Task: estimate the HSE06 result for the N_O defect in monoclinic Ga₂O₃ (charge 0, spin 1/2, on the O site with 3 Ga at a mean 1.87 Å, about Cs symmetry, nucleus: N with 3 Ga at 1.88 to 1.96 Å, part of the defect and with the most spin).
Answer: principal ¹⁴N hyperfine value (smallest in size) -7.65 MHz, principal ¹⁴N hyperfine value (middle in size) -7.74 MHz, principal ¹⁴N hyperfine value (largest in size) 116 MHz and core-polarization part of the isotropic ¹⁴N hyperfine coupling -41.9 MHz

Q: What does rev-vdW-DF2 give for N(CH₃)₂ overlayer on tetragonal WSi₂(112) with Si termination (1.24 nm² cell) (remark: not checked against measurements; the surface itself rearranges; a forced packing, past saturation)?
A: The mean formation energy per adsorbate (7.2 per nm², against CH4(g), NH3(g) and H2(g)) is 1.89 eV.

Task: estimate the HSE06 result for a Si dangling bond (backed by two Ge and one O) with P in place of the Si near the interface of HfO2/SiO2 on Si0.75Ge0.25(001) strained to Si (0.4 Å into the Si0.75Ge0.25 from interface 4, the lower (001) face of Si0.75Ge0.25 against SiO2) (remark: one site in one model; shallow levels aren't counted).
Answer: stable charge across the gap of Si0.75Ge0.25 0.00 e

Q: What does rev-vdW-DF2 give for Si-terminated CoSi₂(111) with one Co atom 3.8 Å below the surface replaced by I?
A: The height of I above the clean surface's top atoms is -3.45 Å, the displacement of I from the lattice site is 0.33 Å, the distance from I to the nearest Si is 2.70 Å, the Bader charge of I is -0.53 e and the largest displacement of a host atom is 1.01 Å.